First-principles data

| compound | space group | system | method | remark | result |
|---|---|---|---|---|---|
| C10H8Br2Cl2N2Pt | P-1, #2 | at 1 GPa | r²SCANh | - | computed band gap 2.94 eV |
| Ge3Sn4 | C2/m, #12 | - | TM | doubtful: it includes the strain energy of another functional's geometry | ΔHf 0.09 eV/atom |
| Ga6AsP5 | C222, #21 | +1.6% uniaxial strain along [010], other dimensions held | HSE06 | - | computed band gap 2.17 eV |
| Pb4Hf3O10 | I4/mmm | on the lattice of Ba4Hf3O10 | PBEsol | - | average electron effective mass 0.39 m_e |